Computed values

formula; symmetry; system; method; result; expt.
orthorhombic K2Ti3F11; Pmm2, #25; -; r²SCAN+U; mass density 2.70 g/cm³; -
cubic FeCoIrAl; F-43m, #216; -; r²SCAN; "mass density 10.93 g/cm³; energy relative to competing phases 71 meV/atom; E_coh 5.58 eV per atom; Fermi-level density of states 0.15 per eV per atom"; -
KFe2SbO5; P3; -; r²SCAN+U; "mass density 4.23 g/cm³; energy relative to competing phases 55 meV/atom"; -
half-Heusler LiMgSb; F-43m; -; rev-vdW-DF2; "mass density 3.48 g/cm³; energy relative to competing phases -81 meV/atom"; -
rhombohedral lithium aluminate; R-3m, #166; -; r²SCAN; "mass density 3.38 g/cm³; energy relative to competing phases 42 meV/atom; E_coh 5.64 eV per atom"; LiAlO2 (phase not stated): density = 2.554 g/cm³
Li2SiF6; P21212; -; GGA-PBE; "mass density 2.78 g/cm³; energy relative to competing phases -53 meV/atom; E_coh 4.75 eV per atom"; Li2SiF6 (hexagonal, P321): density = 2.8 g/cm³
AgCd2GaS4; Pmn21; -; GGA-PBE; "mass density 4.57 g/cm³; energy relative to competing phases 0 meV/atom; E_coh 2.95 eV per atom"; density = 4.726 g/cm³ (orthorhombic, X-ray density)
orthorhombic Li2MgAl2Te5; C222, #21; treated as non-magnetic; r²SCAN; "mass density 3.94 g/cm³; E_coh 3.23 eV per atom"; -
rhombohedral Li4MnO3; R-3m, #166; -; r²SCAN; "mass density 3.14 g/cm³; energy relative to competing phases 26 meV/atom; E_coh 4.21 eV per atom"; -
trigonal RuTcCl6; P-31m, #162; -; r²SCAN+rVV10; "mass density 3.68 g/cm³; energy relative to competing phases -6 meV/atom; E_coh 3.58 eV per atom"; -
tetragonal K3W4O13; I4/mmm, #139; -; r²SCAN; "mass density 6.87 g/cm³; energy relative to competing phases 59 meV/atom; E_coh 5.89 eV per atom; Fermi-level density of states 0.06 per eV per atom"; -
tetragonal YMo2Ga4; I4/mmm, #139; -; r²SCAN; "mass density 7.92 g/cm³; energy relative to competing phases 30 meV/atom; E_coh 4.22 eV per atom; Fermi-level density of states 0.45 per eV per atom"; -
orthorhombic lithium cobalt oxide; Pmma, #51; -; r²SCAN; "mass density 5.11 g/cm³; E_coh 4.69 eV per atom"; LiCoO2 (R-3m): density = 5.1 g/cm³
MgAl2O3(OH)2; C2/m; -; r²SCAN+D3; "mass density 3.29 g/cm³; energy relative to competing phases 80 meV/atom"; -
rhombohedral Rb3V2F9; R3m, #160; -; r²SCAN+U; "mass density 3.75 g/cm³; energy relative to competing phases 38 meV/atom"; -
WCl5; C2/m; -; r²SCAN; "mass density 3.61 g/cm³; energy relative to competing phases 0 meV/atom; E_coh 3.46 eV per atom"; -